{"compound": "Y2Zr3Rh4", "space_group": "P21/c, no. 14", "method": "r2SCAN", "per-atom electron population of the occupied Y(4d) states": 1.9, "mean energy of the filled yttrium 4d states measured from the Fermi level [eV]": -2.33, "per-atom electron population of the occupied Zr(4d) states": 2.9, "mean energy of the filled zirconium 4d states measured from the Fermi level [eV]": -2.50, "per-atom electron population of the occupied Rh(4d) states": 8.4, "mean energy of the filled rhodium 4d states measured from the Fermi level [eV]": -2.82}
{"compound": "C8H14MgN4O8", "space_group": "P21/c, no. 14", "method": "r2SCAN+rVV10", "per-atom electron population of the occupied C(2p) states": 2.4, "carbon 2p band centre (filled states only, valence band top at zero) [eV]": -5.60, "per-atom electron population of the occupied O(2p) states": 5.0, "oxygen 2p band centre (filled states only, valence band top at zero) [eV]": -3.68, "per-atom electron population of the occupied N(2p) states": 3.8, "nitrogen 2p band centre (filled states only, valence band top at zero) [eV]": -5.22}
{"compound": "Rh2SnTe", "space_group": "P21/c, no. 14", "method": "r2SCAN", "per-atom electron population of the occupied Te(5s) states": 1.7, "mean energy of the filled tellurium 5s states measured from the Fermi level [eV]": -12.94, "per-atom electron population of the occupied Te(5p) states": 3.9, "mean energy of the filled tellurium 5p states measured from the Fermi level [eV]": -5.11}
{"compound": "Li2CePaSe4", "space_group": "P2/m, no. 10", "method": "r2SCAN", "per-atom electron population of the occupied Se(4p) states": 4.7, "mean energy of the filled selenium 4p states measured from the Fermi level [eV]": -3.78}
{"compound": "K3NdP2S8", "space_group": "P21/c, no. 14", "method": "r2SCAN+rVV10", "per-atom electron population of the occupied K(3p) states": 6.0, "potassium 3p band centre (filled states only, valence band top at zero) [eV]": -12.91, "per-atom electron population of the occupied Nd(5d) states": 1.8, "per-atom electron population of the occupied P(3p) states": 2.8, "per-atom electron population of the occupied S(3p) states": 4.7, "sulfur 3p band centre (filled states only, valence band top at zero) [eV]": -2.06}
{"compound": "K2HBr", "space_group": "Pnma, no. 62", "method": "r2SCAN+rVV10", "per-atom electron population of the occupied K(3p) states": 6.0, "potassium 3p band centre (filled states only, valence band top at zero) [eV]": -13.12, "per-atom electron population of the occupied H(1s) states": 1.6, "hydrogen 1s band centre (filled states only, valence band top at zero) [eV]": -0.31, "per-atom electron population of the occupied Br(4p) states": 5.8, "bromine 4p band centre (filled states only, valence band top at zero) [eV]": -2.45}
{"compound": "CeW2Si2C", "space_group": "P4/mmm, no. 123", "method": "r2SCAN", "per-atom electron population of the occupied Si(3p) states": 2.8, "mean energy of the filled silicon 3p states measured from the Fermi level [eV]": -3.83, "per-atom electron population of the occupied C(2p) states": 3.2, "mean energy of the filled carbon 2p states measured from the Fermi level [eV]": -4.69}
{"compound": "LaNi5Cu7", "space_group": "Imm2, no. 44", "method": "r2SCAN", "per-atom electron population of the occupied Cu(3d) states": 9.7, "mean energy of the filled copper 3d states measured from the Fermi level [eV]": -3.03}